First-principles data

bismuth selenobromide (BiSeBr) (space group P3m1, #156), 2D sheet, 4 layers
functional: TPSS
hole effective mass (harmonic mean over directions): 1.214 m0

BaSrAl4S4Se4 (space group C222)
functional: r2SCAN
hole effective mass (harmonic mean over directions): 0.846 m0
isotropic shear modulus μ (Hill approximation): 20.94 GPa
Hill-averaged Young's modulus: 52.44 GPa
ΔE<sub>mix</sub> vs. Cccm BaAl<sub>2</sub>S<sub>2</sub>Se<sub>2</sub> and Cccm SrAl<sub>2</sub>S<sub>2</sub>Se<sub>2</sub>: 2.425 meV per atom
Poisson's ratio (Voigt–Reuss–Hill average): 0.252
longitudinal sound speed in the polycrystalline material: 4.265 km s⁻¹

GaAlBAs<sub>3</sub> (space group Imm2, #44)
functional: vdW-DF3-opt2
hole effective mass (harmonic mean over directions): 0.169 m0

Cu<sub>4</sub>Si<sub>2</sub>SeS<sub>5</sub> (space group Cm, #8)
functional: HSE06
hole effective mass (harmonic mean over directions): 0.720 m0
ΔE<sub>mix</sub> vs. Cmc21 Cu<sub>2</sub>SiS<sub>3</sub> and Cmc21 Cu<sub>2</sub>SiSe<sub>3</sub>: 1.144 meV per atom

YInGaN<sub>3</sub> (space group P2<sub>1</sub>, #4)
functional: SCAN+rVV10
remark: doubtful
hole effective mass (harmonic mean over directions): 1.685 m0

CsCrSe<sub>2</sub> (space group R-3m, #166)
functional: r²SCAN+rVV10
remark: doubtful
hole effective mass (harmonic mean over directions): 0.853 m0

Tl2PtBr4 (space group P4/mmm)
functional: r2SCAN
hole effective mass (harmonic mean over directions): 0.555 m0

InGeS<sub>3</sub> (space group P-31m, #162)
functional: PBEsol+D3(BJ)
hole effective mass (harmonic mean over directions): 0.800 m0
isotropic shear modulus μ (Hill approximation): 22.80 GPa
Hill-averaged Young's modulus: 57.95 GPa
single-crystal elastic constant C11: 123.2 GPa
single-crystal elastic constant C12: 38.02 GPa

SrAlInGe<sub>2</sub>O<sub>8</sub> (space group P3, #143)
functional: HLE17
remark: doubtful
hole effective mass (harmonic mean over directions): 8.766 m0

NaLi2Rh3S6 (space group R-3)
functional: HSE12s
hole effective mass (harmonic mean over directions): 1.683 m0
isotropic shear modulus μ (Hill approximation): 41.30 GPa
Hill-averaged Young's modulus: 105.3 GPa
largest normal-mode wavenumber at the simulation cell's Brillouin-zone center: 367.1 cm⁻¹
ΔE<sub>mix</sub> vs. P-3m1 LiRhS<sub>2</sub> and P-3m1 NaRhS<sub>2</sub>: 14.54 meV per atom
Poisson's ratio (Voigt–Reuss–Hill average): 0.275

Al3Ga2N3As2 (space group C2)
functional: r2SCAN
hole effective mass (harmonic mean over directions): 2.048 m0
ΔE<sub>mix</sub> vs. C2 Ga<sub>5</sub>N<sub>3</sub>As<sub>2</sub> and C2 Al<sub>5</sub>N<sub>3</sub>As<sub>2</sub>: 35.80 meV per atom

Mg4HgPbSe4Te2 (space group Cm)
functional: EV93
remark: doubtful
hole effective mass (harmonic mean over directions): 1.189 m0

PbHf<sub>2</sub>ZrO<sub>7</sub> (space group P2<sub>1</sub>/m, #11)
functional: r2SCAN
hole effective mass (harmonic mean over directions): 2.183 m0
ΔE<sub>mix</sub> vs. P21/m PbZr<sub>3</sub>O<sub>7</sub> and P21/m PbHf<sub>3</sub>O<sub>7</sub>: -1.114 meV per atom

Ag3AsO3 (space group R3c)
functional: r²SCAN+D4
hole effective mass (harmonic mean over directions): 1.085 m0

Cd4SSeTe2 (space group Amm2)
functional: PBEsol
hole effective mass (harmonic mean over directions): 0.133 m0

gallium tantalate (GaTaO<sub>4</sub>) (space group I4<sub>1</sub>md, #109)
functional: LDA
hole effective mass (harmonic mean over directions): 1.909 m0

AgZn<sub>2</sub>BO<sub>4</sub> (space group I-42m, #121)
functional: HLE17
remark: doubtful
hole effective mass (harmonic mean over directions): 1.597 m0

InAl<sub>2</sub>P<sub>2</sub>As (space group Cm, #8)
functional: LAK
hole effective mass (harmonic mean over directions): 0.336 m0

Mg<sub>2</sub>Hf<sub>3</sub>TiO<sub>10</sub> (space group Cm, #8)
functional: r2SCAN
hole effective mass (harmonic mean over directions): 1.088 m0
ΔE<sub>mix</sub> vs. Cmcm MgTi<sub>2</sub>O<sub>5</sub> and Cmcm MgHf<sub>2</sub>O<sub>5</sub>: 9.817 meV per atom

Sn<sub>2</sub>SSe<sub>3</sub> (space group P2/m, #10)
functional: r²SCAN+D3(BJ)
remark: doubtful
hole effective mass (harmonic mean over directions): 0.822 m0

SrAs<sub>2</sub>SeS<sub>3</sub> (space group P1, #1)
functional: PBEsol
remark: doubtful
hole effective mass (harmonic mean over directions): 1.081 m0

CuAg3Si2S2Se4 (space group P1)
functional: r2SCAN
hole effective mass (harmonic mean over directions): 1.112 m0
ΔE<sub>mix</sub> vs. Cmc21 Cu<sub>2</sub>SiSSe<sub>2</sub> and Cmc21 Ag<sub>2</sub>SiSSe<sub>2</sub>: 7.418 meV per atom

BiSbSeTe<sub>2</sub> (space group Cm, #8)
functional: rev-vdW-DF2
remark: doubtful: the gap is so narrow that the bands may be inverted
hole effective mass (harmonic mean over directions): 0.117 m0

CaMgP<sub>2</sub>Se<sub>6</sub> (space group R3, #146), 2D sheet, 2 layers
functional: vdW-DF-cx
hole effective mass (harmonic mean over directions): 0.803 m0